First-principles data

1. Cu2VTeS3 [Cm], -0.75% biaxial strain in the (001) plane: HSE06+D3(BJ) volume 20 Å³/atom
2. ZrS3 [P21/m]: GFN1-xTB (tight binding) (remark: doubtful: it relaxed to a cell whose proportions differ from the given one's by over 8%) volume 19 Å³/atom